DFT (PBEsol) predicts that SnMg3SeTe3 (#25) (remark: without LO-TO splitting) has a top zone-centre optical mode of 264 cm⁻¹.
HISS predicts that half-Heusler CuMgBi (at 3 GPa) (remark: without LO-TO splitting) has a top zone-centre optical mode of 202 cm⁻¹.
DFT (r2SCAN) predicts that Ca4SeTe3 (Cmmm) (+3% uniaxial strain along [010]) (remark: without LO-TO splitting) has a top zone-centre optical mode of 237 cm⁻¹.
PET-OMat-S (machine-learned potential) gives SbRh3 (#221) (ε_biax = -2.4% in the (001) plane) (remark: without LO-TO splitting) a top zone-centre optical mode of 233 cm⁻¹.
hybrid DFT (HSE06) predicts that C15 TiCo2 (remark: without LO-TO splitting) has a top zone-centre optical mode of 388 cm⁻¹.
SevenNet-0+D3(BJ) (machine-learned potential) predicts that laitakarite (Bi4Se3) ((0001)-plane biaxial strain: +3%, cell clamped out of plane) (remark: without LO-TO splitting) has a top zone-centre optical mode of 144 cm⁻¹.
hybrid DFT (HSE06) gives CaCo2Si2 (#139) (under uniaxial strain of +3% in the [110] direction, other dimensions fixed) (remark: without LO-TO splitting) a top zone-centre optical mode of 390 cm⁻¹.
PET-OMat-S+D3(BJ) (machine-learned potential) predicts that AgCuAl2Te4 (#121) (remark: without LO-TO splitting) has a top zone-centre optical mode of 342 cm⁻¹.
DFT (r2SCAN) gives ScAgS2 (#113) (remark: without LO-TO splitting) a top zone-centre optical mode of 312 cm⁻¹.
DFT (PBEsol) predicts that Mg4ZnSe5 (#160) (at 1.5 GPa) (remark: without LO-TO splitting) has a top zone-centre optical mode of 339 cm⁻¹.
DFT (PBEsol) predicts that Al4PBiSb2 (#115) (remark: without LO-TO splitting) has a top zone-centre optical mode of 369 cm⁻¹.
PET-OMat-S+D3(BJ) (machine-learned potential) gives NaKInGaF6 (F-43m) (remark: without LO-TO splitting) a top zone-centre optical mode of 512 cm⁻¹.